DFT results

Te2SeO9 (#164) by GGA-PBE (remark: doubtful) => volume per atom 13.6 A^3/atom